First-principles data

| compound | symmetry | functional | wavelength of the reflectance dip [nm] | reflectance at the dip [%] |
|---|---|---|---|---|
| ordered Ta0.5Nb0.5Co2 | F-43m | r2SCAN | 510 | 55 |
| Sc8C4O | R-3m | r2SCAN | 390 | 26 |
| VCrMnGa | F-43m | r2SCAN | 610 | 48 |
| Y3PtAg2In3 | P-62m | r2SCAN | 420 | 39 |